LAK on r²SCAN geometries gives an O atom (bonded to 4 Zn; 3.93 Å from the defect) at interstitial H (charge -1; as a hydroxyl; nearest metals Zn at 2.4 Å, Zn at 2.6 Å, Zn at 2.7 Å, Zn at 2.9 Å and Zn at 3.0 Å) in amorphous ternary oxide containing indium and zinc in a mole ratio of 1 to 5 (remark: such values missed their lab check; a learned potential made the glass; it may ionize in a larger cell; metals trap two of the electrons, and in HSE06 such forms are almost never as stable as charge +1) a quadrupole coupling C_Q of ¹⁷O of -1.79 MHz.